m-zirconia, substitutional Y on the Zr site paired with substitutional Ta on the Zr site, most favourable atomic arrangement for each defect charge by DFT-HSE06 (remark: the supercell may bias an open shell's anisotropy; not checked against measurements) -> E_f(strained) − E_f(unstrained) for q = +1 at EF = E_VBM, hydrostatic ΔV/V0 = -1.5% 42 meV, E_f(strained) − E_f(unstrained) for q = +1 at EF = E_VBM, hydrostatic ΔV/V0 = +1.5% -69 meV, formation energy at -2% (001) biaxial strain relative to the unstrained crystal, charge state +1, Fermi level at the valence band maximum 22 meV, formation energy at +2% (001) biaxial strain relative to the unstrained crystal, charge state +1, Fermi level at the valence band maximum -103 meV, formation energy relative to the unstrained crystal at -1% strain under [100] uniaxial stress, charge +1, Fermi energy at the valence band edge 4 meV, formation energy relative to the unstrained crystal at +1% strain under [100] uniaxial stress, charge +1, Fermi energy at the valence band edge -14 meV
bare CoSi2(111), ending in a Si-Co-Si trilayer, ordered monolayer of the amine C10H6F17N (R-NH2 → RNH2*, R = 1H,1H,2H,2H-perfluorodecyl) by BEEF-vdW on rev-vdW-DF2 geometries (remark: not checked against measurements; a small difference, which magnifies errors) -> ΔE_rxn per additional molecule for a coverage change from 2.34 to 2.73 nm⁻² (exothermic if negative) -1.2 eV, ΔE_rxn per additional molecule for a coverage change from 2.73 to 3.28 nm⁻² (exothermic if negative) -0.4 eV
a-InZnO (In:Zn = 2:1), In atom (bonded to 5 O; 2.53 Å from the defect) at an O vacancy (charge +2; the missing O was bonded to 3 In; nearest metals In at 2.1 Å, In at 2.5 Å, In at 2.8 Å, Zn at 3.0 Å and Zn at 3.3 Å) by DFT-r2SCAN (remark: not checked against measurements; a learned potential made the glass; includes a lasting rearrangement of the glass; without the cell's charged background, about 0.2 eV higher per unit of positive charge; with the core hole its sign may differ) -> initial-state ΔBE(In 1s) vs. the In mean in the defect-free film 0.20 eV, initial-state chemical shift of the In 1s XPS binding energy from the same atom's defect-free value 0.05 eV
hydroxylated monoclinic HfO₂(1̄11) surface bearing 2.3 terminal OH and 2.3 bridging OH per nm², reaction O-H* + GeF4 → O-GeF3* + HF (first ligand exchange), in-plane supercell area of 1.31 nm² by r2SCAN+rVV10 (remark: not checked against measurements) -> net energy change from isolated reactants to isolated products -1.91 eV, energy change on going from infinitely separated reactants to surface-bound products, before any desorb -2.70 eV, desorption energy of the gas-phase product 0.79 eV
an extra Ir atom in amorphous SiO2 with one OH group to six Si, charge -1, Fermi level at mid-gap, mean over cells' lowest sites by DFT-r2SCAN (remark: not checked against measurements; the glass is a bond-switching model) -> solution energy relative to bulk Ir 4.72 eV, E_sol vs. isolated Ir atom -2.38 eV
rutile (titanium dioxide), vacancy on the O sublattice paired with substitutional Ga on the Ti site, charge 0, spin 1/2, about C1 symmetry, nucleus: Ti with 6 O at 2.00 to 2.02 Å, with the most spin by PBEsol on HSE06 geometries (remark: hardly checked against measurements for such a metal; the defect's images may have set the spin's place; much of the isotropic part may be the PAW potential's error; the orbital term is left out, and may be large) -> ⁴⁷Ti Fermi contact term a_iso 11.7 MHz
silicon (Fd3̄m, #227), arsenic on the silicon site at the undissociated 60° dislocation, Burgers vector 1/2⟨110⟩, line along ⟨110⟩, glide plane (111), core structure: glide set, with a 5/7 ring and its core atoms paired along the line, one defect per 15.4 Å of line by DFT-r2SCAN (remark: this method missed its lab check; the clean dislocation would itself be charged) -> binding energy to the dislocation in charge state +1 (positive = attractive) 0.29 eV
am-In₂O₃, In atom (bonded to 6 O; 3.81 Å from the defect) at interstitial H (charge +1; as a hydroxyl; nearest metals In at 2.4 Å, In at 2.7 Å, In at 2.7 Å, In at 2.8 Å and In at 2.8 Å) by DFT-r2SCAN (remark: such values missed their lab check, which had only other elements; a learned potential made the glass) -> ¹¹⁵In C_Q 144 MHz, quadrupolar asymmetry parameter ηQ 0.68
Al1 Os1 (Pm3̄m, #221), Heᵢ migration by r2SCAN+rVV10 + harmonic transition-state theory on rescaled r2SCAN geometries and vibrations (remark: not checked against measurements; most of the impurity would be trapped at vacancies, so a measured diffusivity would be lower) -> base-10 logarithm of the diffusivity D (m²/s) at 100 °C -15.2, base-10 logarithm of the diffusivity D (m²/s) at 400 °C -11.2, base-10 logarithm of the diffusivity D (m²/s) at 800 °C -9.4, Arrhenius activation energy Ea of diffusion at 400 °C 0.65 eV, log₁₀[D₀/(m² s⁻¹)] at 400 °C -6.3
single interstitial Co atom in a-Nb₂O₅, net charge +2, Fermi energy at midgap, cell average over ground-state sites by PBEsol on r2SCAN geometries (remark: not checked against measurements; a learned potential made the glass) -> solution energy relative to bulk Co -0.40 eV, E_sol vs. isolated Co atom -6.22 eV
CH₃C(O)CHCCH* → CH₂C(O)CHCCH* + H* on the Sc/Si-terminated ScSi(010) surface (lattice constants c < a < b) by RPBE//rev-vdW-DF2 -> transition-state energy relative to the adsorbed reactant 1.27 eV
HZO (Pc, #7), substitutional W on the Hf site paired with substitutional N on the O site, polar orthorhombic phase, Hf and Zr in alternate (001) planes, charge 0, spin 1/2, on the O site with 2 Hf and 1 Zr at a mean 2.11 Å, about C1 symmetry, nucleus: O with 1 W at 1.99 Å and 2 Zr at 2.06 to 2.20 Å, 1.99 Å from the atom with the most spin by DFT-HSE06 -> isotropic hyperfine interaction with the oxygen-17 nucleus 0.56 MHz, ¹⁷O dipolar hyperfine coupling T (A∥ = a_iso + 2T) -6.63 MHz, e²qQ/h for ¹⁷O -3.26 MHz, electric field gradient asymmetry parameter 0.85, ∫(ρ↑ − ρ↓) dV over the atom's Voronoi cell 0.054 electrons, integrated p spin density inside the atomic PAW sphere 0.017 electrons
Pt (Fm-3m), kink in the B step (close-packed, with a triangular microfacet) on the (111) surface, unreconstructed, from the vicinal (17 19 9) surface with kinks 12.5 Å apart and terraces 8.0 Å wide by DFT-PBEsol -> decrease in kink formation energy upon structural relaxation -3 meV
O/Al(100) at a coverage of 6.3 atoms/nm², recoil ejection of O from the surface, PKA: outermost O with 3 O–Al bonds to the surface, E_PKA = 11.14 eV, direction: outward normal, cell: 1.27 nm², temperature: 0 K, one trajectory by r2SCAN molecular dynamics -> atomic-sphere-projected spin magnetic moment of the oxygen at 53.33 fs into the trajectory 1.24 μ_B, atomic-sphere-projected spin magnetic moment of the oxygen at 66.39 fs into the trajectory 1.30 μ_B
gaseous Ti(SiH3)(NMe2)3, name: tris(dimethylamido)(silyl)titanium by ωB97X-D3(BJ) -> zero-point energy correction 7.400 eV
grain-boundary diffusion of Ge along the (112̄1)[11̄00] symmetric tilt boundary of hcp Ru by DFT-PBEsol (remark: the same calculation in r2SCAN missed its lab check) -> E(substitutional Ge) − E(most stable Ge state there) 0.00 eV, energy of the Ge_Ru–V_Ru pair relative to the most stable Ge state there 1.78 eV
non-crystalline In–Ga–Zn oxide with [In]:[Ga]:[Zn] = 3:1:1, Zn atom (bonded to 4 O at 1.91 to 2.07 Å), defect-free, melt-quenched sample 8 by LAK on r2SCAN geometries (remark: such values missed their lab check; a learned potential made the glass) -> ⁶⁷Zn quadrupolar coupling constant C_Q -24.2 MHz
a-InZnO (In:Zn = 1:5), O atom (bonded to 1 In and 3 Zn; 3.76 Å from the defect) at interstitial H (charge -1; as a hydroxyl; nearest metals Zn at 2.4 Å, Zn at 2.4 Å, Zn at 2.5 Å, Zn at 2.6 Å and Zn at 2.6 Å) by DFT-r2SCAN (remark: not checked against measurements; a learned potential made the glass; it may ionize in a larger cell; metals trap two of the electrons, and in HSE06 such forms are almost never as stable as charge +1; includes a lasting rearrangement of the glass; without the cell's charged background, about 0.2 eV higher per unit of positive charge; with the core hole its sign may differ) -> initial-state ΔBE(O 1s) vs. the O mean in the defect-free film 0.62 eV, initial-state chemical shift of the O 1s XPS binding energy from the same atom's defect-free value 0.07 eV
manganese on Ir sites in the IrAl(110) / Ta-terminated WC-type TaN(0001) coincidence interface, solute coverage 1 atom per 1.14 nm², 9:16 coincidence cell, 5.9° rotation, TaN strained -0.4% and -4.2% by DFT-PBEsol (remark: not checked against measurements; an idealized interface, with no sites tried inside the TaN) -> segregation energy at the most stable site, relative to a substitutional site in bulk IrAl (negative = favorable segregation) 0.79 eV
single interstitial Na atom in a-NbN, largest interstitial voids as initial sites, relaxed, arithmetic mean over sites by RPBE on r2SCAN geometries (remark: not checked against measurements; a learned potential made the glass; an estimate, as the glass settled further at some sites; the glass settled further at some sites) -> solution energy relative to bulk Na 1.26 eV
otherwise unpassivated Ge(001)-(2×1), reaction BCl* → B* + Cl* (decomposition of an adsorbed fragment; the group's Cl moves to a surface Ge atom that is two bonds from its site) bridging the two atoms of one dimer (Ge and Ge), A = 2.56 nm² per surface cell by r2SCAN+rVV10 -> ΔZPE‡ -0.04 eV, ZPE contribution to the reaction energy ΔE -0.02 eV
beta-silicon nitride (P6₃/m, #176), substitutional Ti on the Si site paired with substitutional Mg on the Si site, charge -1, spin 1/2, about C1 symmetry, nucleus: Si with 4 N at 1.72 to 1.74 Å, 1.74 Å from the atom with the most spin, the higher in isotropic coupling's size of 2 such by PBEsol on HSE06 geometries -> ∫(ρ↑ − ρ↓) dV over the atom's Voronoi cell 0.003 electrons
Bi_3/4H-SiC(0001) with each topmost Si atom capped by one H, lowest-energy flat-lying configuration by r2SCAN+rVV10 -> shortest Bi-Bi distance in the cluster 2.86 Å, min. distance to a surface hydrogen atom 3.17 Å, sum of the Bader charges of the cluster atoms 0.07 e, ms of the cluster (Hirshfeld, net) 1.0 μ_B, adhesion energy of the cluster to the support, without cluster relaxation energy (positive = attractive) 0.42 eV
zb-ZnO:Zr with Zr on 2.08% of cation sites and compensating cation vacancies on 2.08%, zero pressure, one Zn₄₆ZrO₄₈ SQS by DFT-PBEsol (remark: not checked against measurements) -> ΔE relative to wurtzite 19.3 meV per formula unit